Relaxed structures from a DFT study of interstitial N near the interface of SiO2 on Si3N4

They can include metastable forms and reference structures, such as a clean host or a free molecule. Learned potentials proposed many of the starting structures, and made any amorphous part.

A periodic cell (H22N163O150Si194, charge -1), relaxed in HSE06:
529
Lattice="11.3 11.3 0 -11.3 11.3 0 0.0291 0.0511 25.4063" pbc="T T T"
O -5.016 10.15 0.127
Si -1.662 14.199 0.111
Si -4.459 8.632 0.23
O 6.283 10.138 0.164
Si 6.876 8.628 0.289
Si -8.087 9.729 0.305
Si 3.199 9.749 0.31
O 10.498 10.617 0.329
N 1.739 17.735 0.304
O -2.295 5.879 0.374
N 1.768 6.487 0.365
N -0.608 7.888 0.437
O -0.968 10.634 0.369
N -0.602 19.189 0.434
O -2.544 17.465 0.535
O -0.132 14.497 0.648
Si -1.699 2.247 0.705
N -7.123 8.364 0.808
N 4.178 8.41 0.847
O 4.973 17.227 0.786
O -0.248 2.943 0.944
N 1.651 9.29 0.852
N 1.666 20.557 0.857
O 4.888 6 0.962
Si 1.022 13.372 0.964
Si 1.121 2.021 1.073
N -7.538 11.148 1.081
N 3.765 11.165 1.084
Si 6.085 16.097 1.088
N -3.024 3.097 1.307
Si 5.489 10.921 1.294
Si -5.785 10.959 1.265
N -2.828 14.258 1.341
Si 3.414 15.092 1.327
Si -5.31 16.163 1.285
Si 3.422 3.83 1.385
Si -1.311 6.633 1.414
N -5.062 12.416 1.528
Si -1.348 18.011 1.48
N 6.244 12.35 1.631
O 2.453 13.82 1.626
O 2.511 2.536 1.713
N 5.037 14.814 1.735
N -4.686 7.966 1.813
N 9.232 12.169 1.841
N 6.625 7.976 1.881
Si 10.597 11.135 1.898
N -6.292 14.859 1.86
Si 1.48 17.428 1.937
N -0.121 5.526 2.013
Si 1.493 6.157 1.987
Si -0.904 11.133 1.955
N -0.165 16.867 2.011
Si -3.464 12.773 2.075
Si 7.749 12.904 2.096
N 0.647 0.888 2.23
N 0.399 12.341 2.164
N 2.665 16.256 2.315
N 2.648 4.968 2.367
N -4.224 5.286 2.432
Si -6.269 8.442 2.361
Si 5.024 8.445 2.408
N -2.413 11.595 2.412
N -4.196 16.561 2.53
Si 1.279 9.217 2.554
Si 1.299 20.497 2.556
Si -5.756 13.454 2.716
Si 5.488 13.469 2.731
Si -3.294 3.904 2.81
N -0.298 9.786 2.849
N -6.091 10.08 2.778
N 5.184 10.088 2.819
Si -3.244 15.13 2.781
Si -3.928 6.931 2.943
N -2.177 7.104 2.897
Si -7.542 11.03 2.874
Si 3.731 11.05 2.876
N -0.323 21.075 2.852
Si -3.906 18.223 3.012
N -2.163 18.47 2.99
H -1.034 20.366 2.992
N 1.472 7.566 3.085
H -1.017 9.112 3.071
N 1.468 18.847 3.052
N -4.212 13.826 3.377
N 7.046 13.859 3.425
Si -0.347 4.631 3.461
H 3.596 6.939 3.499
N -8.922 10.187 3.5
N 2.348 10.233 3.478
Si -0.357 15.966 3.464
H 3.587 18.253 3.46
N -6.989 12.565 3.636
N 4.266 12.589 3.628
N -1.835 3.857 3.744
N -6.905 7.514 3.677
N 4.392 7.515 3.721
N 0.837 14.778 3.74
N -1.83 15.212 3.744
Si 0.689 1.7 3.837
N 0.838 3.432 3.767
H -1.651 12.492 3.794
Si 0.589 13.056 3.798
Si 2.344 15.565 3.842
Si 2.338 4.251 3.88
H -1.585 1.895 4.121
N -0.857 1.282 4.452
Si -1.668 6.729 4.529
N -0.913 12.665 4.503
N -0.16 6.013 4.645
N -4.493 7.383 4.572
N 6.811 7.377 4.63
Si -1.654 18.025 4.607
Si 1.324 6.937 4.728
N 2.422 16.998 4.713
N -0.138 17.328 4.666
Si 1.339 18.238 4.708
N 2.39 5.68 4.756
N -9.35 12.446 4.895
N 1.884 12.477 4.86
N 3.396 3.53 5.013
N 3.393 14.84 4.984
N -2.881 5.564 5.118
Si -6.075 7.215 5.145
Si -9.416 10.721 5.084
Si 1.843 10.75 5.067
Si -7.779 13.165 5.093
Si 3.456 13.176 5.085
Si 5.226 7.216 5.188
H -3.898 13.748 5.182
H 7.405 13.769 5.204
N -2.847 16.861 5.202
Si -2.276 15.291 5.443
Si -2.288 4.033 5.461
N 0.302 10.401 5.682
N 0.316 21.72 5.672
N -2.056 7.789 5.844
Si -1.032 11.627 5.785
Si 10.268 11.61 5.783
Si -3.535 6.861 5.916
Si 3.293 16.3 5.944
N -2.053 19.087 5.907
Si 3.291 4.994 5.974
N 4.846 5.675 6.043
N -3.285 14.023 5.961
N 8.053 14.016 5.963
N 4.854 16.971 6.009
Si -3.529 18.147 5.973
N 1.834 7.707 6.224
N -8.242 10.152 6.235
N 3.042 10.159 6.204
N 1.851 19.012 6.202
N -2.388 10.689 6.286
N 8.906 10.687 6.285
H -0.399 16.2 6.325
H -0.477 5.019 6.374
H -5.757 10.673 6.419
H 5.531 10.692 6.394
N -6.25 8.279 6.546
N 5.037 8.294 6.572
N -1.091 15.521 6.618
N -1.146 4.314 6.662
N -7.134 12.839 6.682
N 4.134 12.842 6.662
Si -7.956 8.532 6.787
Si 3.324 8.545 6.795
Si -2.021 9.093 6.892
Si 4.253 11.14 6.939
Si -2.026 20.398 6.926
Si -7.029 11.138 6.962
N -0.579 0.856 7.318
N -0.574 12.152 7.325
N 2.267 5.175 7.387
N -4.315 6.561 7.391
Si 0.339 10.634 7.377
N 2.262 16.475 7.357
Si 5.777 16.578 7.418
N -4.332 17.869 7.439
Si 0.349 21.947 7.376
Si -3.851 13.796 7.546
Si 7.454 13.797 7.549
Si -5.531 16.578 7.454
N 6.047 14.848 7.638
Si 1.817 6.798 7.747
N -3.623 9.168 7.739
Si -3.335 10.902 7.743
Si 7.957 10.909 7.745
N -5.257 14.853 7.675
Si 1.82 18.1 7.725
Si -4.988 8.142 7.839
N 7.665 9.18 7.758
Si 6.296 8.153 7.865
N -4.522 12.174 7.92
N 6.774 12.178 7.905
N -0.557 9.284 7.962
N -0.551 20.604 7.965
N -9.679 11.516 8.144
N 1.621 11.498 8.141
Si -6.638 13.848 8.087
Si 4.659 13.846 8.059
Si -1.06 3.801 8.25
Si -1.048 15.078 8.224
N 0.572 3.163 8.281
N 3.147 7.704 8.33
N 0.587 14.447 8.292
N 3.155 18.996 8.316
Si 0.519 1.499 8.412
Si 0.528 12.786 8.417
N -2.388 2.722 8.512
N -2.387 14.017 8.508
Si 1.946 4.067 8.638
Si 1.951 15.369 8.618
N -7.096 10.846 8.692
N 4.202 10.841 8.672
N 4.89 16.846 8.836
N 4.872 5.548 8.867
N -8.049 14.385 8.885
N 3.261 14.396 8.865
N 0.582 18.261 8.934
N 0.577 6.952 8.954
N -2.439 11.169 9.186
N 8.851 11.178 9.186
Si -5.649 11.673 9.23
Si 5.643 11.668 9.216
Si 0.234 8.608 9.304
Si 0.242 19.912 9.297
Si 4.275 7.027 9.446
Si -8.711 10.974 9.426
Si 2.589 10.966 9.422
Si 4.288 18.32 9.424
N -5.694 8.151 9.454
N 5.59 8.161 9.477
N -1.085 4.859 9.599
Si -1.901 12.762 9.581
Si 9.397 12.766 9.585
N -1.077 16.16 9.56
H -6.053 16.295 9.627
H 5.256 16.283 9.592
N -6.221 13.156 9.71
N 5.08 13.156 9.683
N 1.691 9.548 9.869
N 1.693 20.852 9.863
N -0.222 1.263 9.972
N -0.22 12.555 9.976
H -1.942 4.859 10.131
H -1.95 16.193 10.063
N 1.702 4.829 10.175
Si 0.242 5.741 10.21
N 1.708 16.138 10.152
Si 0.244 17.042 10.183
N -4.846 10.654 10.298
N 6.443 10.662 10.303
Si -7.745 13.597 10.415
Si 3.558 13.599 10.391
Si -3.26 11.183 10.672
Si 8.03 11.191 10.675
N -8.899 12.294 10.669
N 2.407 12.294 10.657
Si -5.435 9.139 10.831
N -0.388 8.686 10.901
Si 5.855 9.148 10.851
N -0.389 19.984 10.89
N 3.856 6.495 11.043
H -2.495 7.05 11.05
N -2.864 12.876 10.987
N 8.437 12.882 10.99
N 3.861 17.794 11.018
H -2.496 18.344 11.025
Si 2.928 16.323 11.334
Si 0.653 0.852 11.364
Si 2.925 5.021 11.354
Si 0.654 12.147 11.367
Si 1.184 9.207 11.467
Si 1.18 20.509 11.459
N -7.629 14.775 11.713
N 3.69 14.784 11.679
N -0.132 6.252 11.849
Si -1.317 7.544 11.774
N -0.13 17.55 11.825
Si -1.32 18.837 11.756
O -4.257 8.74 11.912
O 7.045 8.739 11.915
N -6.828 9.17 11.905
N 4.469 9.171 11.935
N -2.598 10.747 12.221
N 8.705 10.75 12.217
Si -7.529 7.632 12.3
Si 3.767 7.632 12.329
N -10.344 10.671 12.272
N 0.975 10.671 12.281
N 2.04 8.008 12.406
N 2.045 19.311 12.392
Si -2.215 12.454 12.489
Si 9.093 12.456 12.488
N -0.505 1.58 12.594
N -0.516 12.862 12.599
O 2.234 5.411 12.786
O 2.236 16.713 12.767
Si 1.156 6.611 12.94
O -5.686 16.035 12.936
O 5.655 16.041 12.88
Si 1.157 17.913 12.918
Si -3.861 9.929 12.991
Si 7.45 9.923 12.995
N 6.1 11.043 13.044
N -5.205 11.057 13.033
Si 4.584 14.831 13.195
N -1.666 8.177 13.325
Si -6.68 10.234 13.305
Si 4.62 10.235 13.336
Si -6.762 14.829 13.251
N -1.684 19.462 13.307
H -1.113 9.005 13.511
O -8.022 11.12 13.514
O 5.464 13.537 13.532
H -1.119 20.281 13.501
O 3.275 11.122 13.553
O -5.87 13.541 13.594
N -6.619 7.039 13.723
O -3.239 12.913 13.691
O 8.069 12.911 13.686
N 4.671 7.047 13.761
Si -9.582 10.741 13.788
Si 1.713 10.728 13.811
Si -5.254 5.962 13.869
O -3.814 6.761 13.861
Si -5.278 17.255 13.917
O -3.83 18.044 13.899
Si -4.78 12.435 13.959
Si 6.532 12.429 13.951
Si 0.128 1.87 14.13
Si 0.152 13.151 14.118
O 1.322 14.252 14.059
O 1.195 3.072 14.196
O 0.857 6.869 14.525
Si -2.869 7.945 14.515
O 0.837 18.189 14.497
Si -2.867 19.233 14.519
O 3.607 3.729 14.611
N -3.722 9.436 14.642
N 7.592 9.433 14.646
O -10.356 11.86 14.619
O 3.675 15.014 14.566
O 1.559 9.399 14.683
O 0.882 11.805 14.652
O 1.539 20.724 14.673
N -6.442 9.527 14.882
N 4.87 9.535 14.917
O -1.031 2.14 15.199
Si -6.763 7.894 15.216
O -0.932 13.576 15.216
O -5.051 5.151 15.267
Si 4.544 7.905 15.257
Si 2.313 14.533 15.321
O -5.084 16.448 15.322
Si 2.256 3.279 15.416
Si 1.552 19.315 15.441
Si 1.56 8.001 15.469
O -4.905 11.816 15.47
O 6.402 11.824 15.468
Si -5.011 10.175 15.621
Si 6.315 10.182 15.631
O 3.078 7.606 15.847
O 3.068 18.899 15.793
O -2.178 7.752 15.959
O -2.145 19.048 15.951
O -8.845 13.166 16.238
O 2.459 13.154 16.219
O -5.651 7.37 16.3
O 5.668 7.382 16.333
O 1.552 15.647 16.257
O 1.53 4.34 16.46
Si -4.943 5.942 16.668
Si -4.924 17.255 16.71
Si -1.033 1.958 16.796
O -0.787 5.781 16.83
Si -0.974 13.349 16.812
O -0.729 17.092 16.822
O 0.847 8.227 16.89
O 0.867 19.536 16.878
O -2.486 12.944 17.126
Si -1.99 6.778 17.232
O -5.149 9.933 17.23
O 6.23 9.937 17.242
O 8.797 12.765 17.171
Si -1.945 18.073 17.222
O 0.131 0.96 17.272
O -3.465 6.082 17.318
O 0.135 12.285 17.285
Si 0.338 15.978 17.304
O -3.42 17.377 17.308
Si 0.209 4.642 17.399
Si -9.565 12.191 17.37
Si 1.742 12.189 17.371
O -0.733 3.348 17.519
O -9.292 10.571 17.484
O 1.984 10.562 17.491
O -0.592 14.698 17.581
O 5.495 16.363 17.667
O -5.765 16.421 17.765
Si 1.241 9.238 18.11
Si 1.273 20.54 18.099
O -6.574 14.099 18.411
O 4.756 14.051 18.362
Si 8.019 13.042 18.549
Si -3.276 13.085 18.516
O 7.338 14.51 18.54
Si 5.899 10.717 18.631
Si -5.424 10.765 18.601
O -4.401 11.979 18.613
O -3.982 14.538 18.636
O -1.583 18.78 18.648
O -1.632 7.493 18.653
O 4.441 11.402 18.74
O 6.882 11.961 18.741
O 2.355 12.847 18.722
O -8.992 12.869 18.726
Si 5.869 15.181 18.686
O 0.98 16.411 18.702
O -0.184 9.669 18.752
O -6.868 11.472 18.768
Si -5.451 15.21 18.77
O -0.152 20.961 18.752
O 0.586 5.054 18.898
Si -7.435 12.942 19.148
Si 3.921 12.892 19.125
O 2.121 8.386 19.2
O 2.186 19.706 19.173
Si -1.3 8.813 19.559
Si -1.267 20.1 19.559
O -2.194 12.737 19.651
O 9.083 12.77 19.721
O 8.604 9.504 19.806
O -2.711 9.556 19.787
O 6.092 9.78 19.946
O -5.221 9.856 19.931
O 5.855 15.951 20.098
O 3.846 6.533 20.203
O -5.524 15.928 20.205
O 3.94 17.867 20.19
Si 1.023 16.209 20.3
Si 0.736 4.944 20.5
Si 2.519 7.443 20.479
Si 2.602 18.765 20.45
O 2.147 15.097 20.625
O 1.841 3.787 20.73
O 4.098 13.325 20.67
O -7.37 13.394 20.694
O 1.432 17.693 20.838
O 1.32 6.414 20.907
Si 7.416 9.77 20.892
Si -3.894 9.853 20.867
O -0.391 15.647 20.882
Si 4.962 16.916 21.039
Si 4.845 5.601 21.098
O -0.682 8.684 21.066
O -0.642 20.006 21.065
Si -2.254 12.254 21.193
O -0.649 4.523 21.289
Si 9.001 12.249 21.251
Si 3.132 3.227 21.523
O -3.591 11.349 21.472
O -1.02 11.289 21.547
O 7.715 11.261 21.512
Si 3.364 14.5 21.508
O 10.283 11.334 21.591
O 2.901 8.407 21.732
O 2.915 19.733 21.717
O -5.411 6.563 21.924
O -2.143 13.689 21.942
O 3.994 4.526 21.964
O 5.759 6.539 22.012
O -3.999 8.749 22.042
O 8.98 13.665 22.042
O 4.212 15.807 21.952
O 7.305 8.639 22.054
Si -0.432 9.908 22.139
Si -0.907 14.729 22.129
Si -0.422 21.234 22.137
O -10.145 10.245 22.347
O 1.148 10.218 22.338
Si -1.268 3.536 22.467
O 0.302 13.802 22.648
O 2.913 13.744 22.839
O -8.646 13.754 22.831
Si 6.8 7.346 22.936
Si -4.462 7.427 22.891
O -0.017 2.695 23.022
Si -9.09 9.182 22.957
Si 2.205 9.171 22.967
O -3.198 6.501 23.31
O -1.265 15.82 23.276
O -3.295 17.638 23.366
O -1.128 9.479 23.521
O -1.145 20.774 23.5
Si 1.558 14.148 23.593
O 1.542 15.834 23.646
Si 1.407 2.947 23.701
O -2.012 4.316 23.677
O 1.466 4.622 23.768
O 1.279 8.121 23.789
O 1.269 19.441 23.775
O 3.657 17.827 24
O 3.69 6.535 24.069
O -8.072 9.811 24.056
O 3.226 9.81 24.061
N -2.127 15.4 24.323
N -5.223 7.789 24.378
Si -2.985 5.358 24.451
N 6.114 7.754 24.46
Si 2.535 5.509 24.627
Si 2.525 16.767 24.554
H 9.501 13.12 24.738
Si -3.154 16.696 24.691
O 1.489 13.11 24.836
O 1.494 1.892 24.925
H -1.614 12.911 24.909
O -4.398 4.764 25.032
Si -6.62 7.161 25.127
Si -1.388 9.296 25.108
Si -1.344 20.599 25.091
O 3.34 4.241 25.24
Si 4.684 7.181 25.212
O 3.347 15.524 25.19
O -4.552 16.081 25.234
O -2.899 8.827 25.262
O 8.427 8.96 25.343
Si 1.046 8.003 25.382
Si 1.054 19.279 25.366
